Computed values

α-cristobalite SiO$_{2}$(101) surface with a single-silanol density of 4.9 nm⁻², reaction O-Hf(NEt2)3* → O-Hf(NHEt)(NEt2)2* + CH2=CH2 (alkene elimination; following O-H* + Hf(NEt2)4 → O-Hf(NEt2)3* + HNEt2; the grafted Hf is bonded to one O and one OH of the surface), in-plane supercell area 1.63 nm²; r2SCAN+rVV10; O-H internuclear distance across the new bond in the optimized product structure 0.96 Å; N-H internuclear distance across the new bond in the optimized product structure 1.02 Å